Iron diffusion by exchange with a vacancy in ZrN [Fm3̄m] (replacing nitrogen, with a nitrogen-site vacancy as its partner) was studied in optB86b-vdW on r²SCAN geometries (remark: not checked against measurements; activation energies built on it missed their lab check), where its migration energy for three-dimensional diffusion equals 2.76 eV and its energy of the highest solute–vacancy exchange transition state above the lowest-energy solute–vacancy pair equals 2.03 eV.

Moᵢ diffusion in bromellite (BeO) (path: the lowest for long-range travel within one plane, charge +2) was studied in DFT (r2SCAN) (remark: not checked against measurements), where its activation energy for migration equals 1.66 eV and its activation volume for migration (positive when the barrier increases with pressure) equals -0.8 Å3.